Crystal; Symmetry; Functional; Remark; Result
BiAlSe3; No. 40; r2SCAN and r2SCAN+rVV10; signs depend on the cell's orientation; "r42 (electronic contribution) -1.63 pm/V; r51 (electronic contribution) -0.24 pm/V; r23 (electronic contribution) -2.18 pm/V; r33 (electronic contribution) 1.03 pm/V; r13 (electronic contribution) -0.22 pm/V"
Ag2SiTe3; No. 36; r2SCAN and r2SCAN+rVV10; signs depend on the cell's orientation; "r33 (electronic contribution) -7.87 pm/V; r51 (electronic contribution) 4.18 pm/V; r13 (electronic contribution) 4.81 pm/V; r23 (electronic contribution) 4.09 pm/V; r42 (electronic contribution) 3.48 pm/V"